Computed values

Crystal, Space group, Case, Theory, Average volume per atom [Å³/atom]
tetragonal Ba2CdN2, I4/mmm, [110] axis strained uniaxially by +0.5%, MACE-MPA-0 (machine-learned potential), 25
trigonal PbMn2Cl6, P-31m, [0001] axis strained uniaxially by -2%, PET-OMat-S (machine-learned potential), 26
trigonal SrAg2SeTe, P3m1, -1.5% equibiaxial strain in (10-10), GGA-PBEsol, 25
tetragonal Ru2VO6, P42/mnm, -, GGA-PBEsol, 10